Yb4H4Br3Cl [I4mm]
functional: TPSS
remark: doubtful: it includes the strain energy of another functional's geometry
energy of mixing from YbHCl and YbHBr in the P4/nmm structure: 4.554 meV/atom